We ran r2SCAN on the (010) surface of Y6C2N (space group C2/m) (3.5 Å film) and found that its surface energy γ is 1.2 J/m^2. We ran AM05 on a neutral Y interstitial in Y3Pd12Bi (space group P4/mmm) (32-atom cell, from the pure elements) (remark: doubtful: it includes the strain energy of another functional's geometry) and found that its E_form is 4.0 eV. When Ni7GaAs2 (space group I4/mmm, No. 139) is calculated with r2SCAN, the density of states N(E) averaged over approximately EF ± 0.4 eV is 0.553 states/eV per atom. We ran r²SCAN+D3(BJ)-ATM on a P dopant on a S site (site 3 of 6) in TiSn3S6Te2 (space group P3m1, No. 156) (substitution level 1/24) and found that its energy of substitution is 1.8 eV. We ran PET-MAD-S 1.6 (machine-learned potential) on Fr2AgAuCl6(100) (space group I4/mmm, No. 139) (10.9 Å thick layer) and found that its surface energy γ is 0.3 J/m^2. When NpRh3 (space group R-3m) is calculated with r2SCAN, the density of states N(E) averaged over approximately EF ± 0.4 eV is 1.486 states/eV per atom, the spin polarization near the Fermi level is 45.52 % and the highest spin magnetic moment among all atomic sites is 2.782 μ_B. We ran HSE06 on Ca6SnSiO2 (space group Fm-3m, No. 225) and found that its ΔH_mix relative to Ca3SiO (Imma) and Ca3SnO (Imma) is 7.181 meV atom⁻¹. We ran r²SCAN+rVV10 on a free-standing 2D crystal of MnRhCl6 (space group C2, No. 5) (1-layer slab) and found that its highest spin magnetic moment among all atomic sites is 3.846 μ_B. When Sc3In2AlN6 (space group P2/m, No. 10) is calculated with PBEsol, the K0 is 203 GPa. When an Au dopant on a Cd site (site 2 of 2) in Cd2InAl3O8 (space group Cm, No. 8) (substitution level 1/4) is calculated with HSE06, the theoretical largest eigenvalue gap in the neighborhood of the Fermi level is 1.730 eV, the theoretical energy of the lowest unoccupied state relative to the highest occupied state is 1.730 eV, the total spin magnetic moment of the cell is 1 μ_B and the highest spin magnetic moment among all atomic sites is 0.324 μ_B. We ran HSE06 on Cr4AlTe8 (space group F-43m, No. 216) and found that its density of states N(E) averaged over approximately EF ± 0.4 eV is 0.262 states/eV per atom, its spin polarization near the Fermi level is 29.65 % and its highest spin magnetic moment among all atomic sites is 3.401 μ_B. When NiPdSi2 (space group P4mm, No. 99) is calculated with r²SCAN+rVV10, the theoretical band gap is 0.0 eV.